| Formula | Symmetry | Functional | Remark | Result |
|---|---|---|---|---|
| Y4NiSb | P21/m | r²SCAN | - | EFG tensor eigenvalue Vzz for Sb -10.1 ×10²¹ V/m²; Sb quadrupolar asymmetry parameter ηQ 0.04 |
| bilayer with hafnium trisulfide on top of bismuth oxyiodide | - | r²SCAN+rVV10 with HSE06 band edges | this method failed a lab check: barrier for holes | VBO (bottom layer − the top layer) -0.223 eV |